ordered SrHf₀.₅Zr₀.₅O₃ [P4/mmm, No. 123] | MACE-MPA-0+D3(BJ) (machine-learned potential) | enthalpy of formation: -3.52 eV/atom
silicon dioxide (SiO₂) [P3₁21, No. 152], +1.2% (0001) biaxial strain | DFT-r2SCAN | lowest optical phonon frequency at Γ (imaginary shown as negative): 122.9 cm-1 | mean clamped-ion dielectric constant: 2.357 | isotropically averaged refractive index n(λ → ∞): 1.535 | extraordinary minus ordinary refractive index: 0.005; vs expt.: unstrained SiO2 (quartz, P3121): refractive index 1.544 (optical frequencies), size of the birefringence 0.009 (approximate value); unstrained SiO2 (α-quartz, P3121): electronic permittivity 2.4